Crystal & Space group & Functional & Result \\
\hline
Au₄V & I4/m, no. 87 & r2SCAN & elastic constant C11 186 GPa; elastic constant C12 116 GPa; elastic constant C13 133 GPa; elastic constant C33 176 GPa; elastic constant C44 59.6 GPa; elastic constant C66 38.0 GPa \\
Sr7LaFe8O24 & Pm-3m & r2SCAN+U & elastic constant C11 284 GPa; elastic constant C12 111 GPa; elastic constant C44 110 GPa \\
C₂₄H₃₀O₁₈P₆Tb₂ & P1̄, no. 2 & r2SCAN+rVV10 & elastic constant C44 13.6 GPa; elastic constant C55 9.1 GPa; elastic constant C66 8.1 GPa; elastic constant C14 -0.4 GPa; elastic constant C15 3.9 GPa; elastic constant C16 -1.3 GPa \\
C₁₃H₉BF₂N₂S & Cc, no. 9 & r2SCAN+rVV10 & elastic constant C11 17.0 GPa; elastic constant C12 7.5 GPa; elastic constant C13 10.4 GPa; elastic constant C22 21.2 GPa; elastic constant C23 6.2 GPa; elastic constant C33 15.3 GPa \\
InScAg₂O₄ & P3̄m1, no. 164 & r2SCAN & elastic constant C11 198 GPa; elastic constant C12 72.6 GPa; elastic constant C13 86.1 GPa; elastic constant C33 340 GPa; elastic constant C44 10.2 GPa; elastic constant C14 -0.1 GPa \\
Zn₅Ti₄Hf & P4/mmm, no. 123 & r2SCAN & elastic constant C11 145 GPa; elastic constant C12 101 GPa; elastic constant C13 104 GPa; elastic constant C33 155 GPa; elastic constant C44 102 GPa; elastic constant C66 105 GPa \\
Cu₆Ni₅ & C2/m, no. 12 & r2SCAN & elastic constant C46 -0.1 GPa \\
Bi2ZnS4 & Fd-3m & r2SCAN+rVV10 & elastic constant C11 97.7 GPa; elastic constant C12 56.0 GPa; elastic constant C44 26.0 GPa \\
Pb2MgWO6 & Pnma & r2SCAN & elastic constant C11 171 GPa; elastic constant C12 84.0 GPa; elastic constant C13 30.9 GPa; elastic constant C22 202 GPa; elastic constant C23 73.9 GPa; elastic constant C33 161 GPa \\
La2Ru2Sn2N & C2/m & r2SCAN & elastic constant C11 166 GPa; elastic constant C12 58.9 GPa; elastic constant C13 48.8 GPa; elastic constant C22 145 GPa; elastic constant C23 81.3 GPa; elastic constant C33 130 GPa \\
Pd₂Fe₂Zr₃As₄ & Pm, no. 6 & r2SCAN & elastic constant C44 62.3 GPa; elastic constant C55 54.9 GPa; elastic constant C66 81.0 GPa; elastic constant C15 -3.3 GPa; elastic constant C25 -3.2 GPa; elastic constant C35 -10.1 GPa \\
Al₂P₄S₁₃ & P1̄, no. 2 & r2SCAN+rVV10 & elastic constant C45 -1.6 GPa; elastic constant C46 7.7 GPa; elastic constant C56 -1.9 GPa \\